{"compound": "orthorhombic KAsHf₂O₆", "space_group": "No. 38", "system": "pressure: 6 GPa", "method": "DFT-PBEsol", "mean electron effective mass [m_e]": 1.10}